DFT results

According to r²SCAN, Ca₃Al₂Sn₂ (Immm, orthorhombic) has an average QTAIM atomic volume of Ca of 16.2 Å³, an average QTAIM atomic volume of Al of 21.4 Å³ and an average QTAIM atomic volume of Sn of 50.4 Å³.